Crystal & Symmetry & Case & Method & Result \\
\hline
Ti$_4$Ru$_5$Sn intermetallic & P4/mmm & (110)-oriented surface, 4.3 Å thick & DFT-PBEsol & density of states within about 0.2 eV of the Fermi level 0.994 states/eV per atom \\
titanium silicide Ti$_2$Si & P$\bar{6}$2m & (10$\bar{1}$0)-oriented surface, 11.8 Å thick & GAM & density of states within about 0.2 eV of the Fermi level 0.987 states/eV per atom \\
RuAl$_8$ intermetallic & - & (100) thin film, approx. thickness: 13 Å, orientation: {110} (parent cubic basis) & DFT-r2SCAN & density of states within about 0.2 eV of the Fermi level 0.375 states/eV per atom \\
TaPd intermetallic & P4/nmm & (100)-oriented surface, 4.9 Å thick & MS1 & density of states within about 0.2 eV of the Fermi level 0.968 states/eV per atom \\
Mg$_2$GaAl$_2$ intermetallic & P2/m & - & vdW-DF & density of states within about 0.2 eV of the Fermi level 0.384 states/eV per atom \\
Ti$_4$CSb$_2$ & I4/mmm & (001)-oriented surface, 21.0 Å thick & DFT-r2SCAN & density of states within about 0.2 eV of the Fermi level 0.874 states/eV per atom \\
TiTe5 & Cmcm & sheet, 2 layers & DFT (LDA) & density of states within about 0.2 eV of the Fermi level 0.121 states/eV per atom \\
Fe$_2$Ir$_3$Zn intermetallic & P4/mmm & (101)-oriented surface, 7.8 Å thick & DFT-PBEsol & density of states within about 0.2 eV of the Fermi level 1.089 states/eV per atom; spin polarisation near the Fermi level -7.46 %; largest spin moment on one atom 2.839 μB \\